{"compound": "gas-phase fragmentation of Hf(OH) into atomic hafnium and OH", "method": "r2SCAN-D4//ωB97X-D3(BJ)", "remark": "not checked against measurements; an atom's spin-orbit lowering may be too small", "energy required to break the bond at T = 0 K [eV]": 5.62}
{"compound": "non-crystalline GeO2", "system": "reaction Ge-O + H2 → Ge-H + H-O of one molecule with one Ge-O bond, one representative site, d(Ge–O) = 1.75 Å, ∠Ge–O–Ge = 132°, attacked Ge bound to 4 O, leaving O to 2 Ge", "method": "PBE0-D3(BJ) on r2SCAN+rVV10 geometries", "remark": "a learned potential made the glass", "calculated Eg (Γ point, unreacted cell without the molecule) [eV]": 5.89, "calculated Γ-point band gap of the supercell in the pre-reaction complex [eV]": 5.89}
{"compound": "monoclinic HfO2(-111) hydroxylated to 2.3 bridged and 2.3 terminal OH groups/nm²", "system": "surface Hf atom (bonded to 6 O, and to N of the adsorbate; 1.8 Å below the adsorbate-free surface's top heavy atom; one of 2 alike) beside reacted Zr(NMe2)4 (split into C6H18N3Zr (on Hf and O) and C2H7N (with H from the slab, with no bond to the surface)), surface coverage 0.76 nm⁻²", "method": "PBEsol ΔSCF on r2SCAN+rVV10 geometries", "remark": "its lab check passed, but had no case like this; its calibration, in a metal, may not carry over; other products may be lower; less sure for a transition metal in a compound", "Hf 4f7/2 core ionization energy (relative to the vacuum level of the surface with no adsorbate, calibrated using one experimental peak) [eV]": 20.90}
{"compound": "antimony-doped Si3Ge (P-4m2) with [Sb_Si] = 1.5×10²¹ cm⁻³ (4.17% of that sublattice)", "system": "ordered alloy, periodic array of neutral dopants, site beside 2 Si and 2 Ge, at the undoped r2SCAN lattice, site symmetry mm2, no spin-orbit coupling", "method": "DFT (r2SCAN)", "remark": "the same calculation in HSE06 missed its lab check; another form is close in energy, and other methods may prefer it", "calculated Δ(EC − EV) of the pristine host with the same density n of jellium-compensated electrons [eV]": -0.006}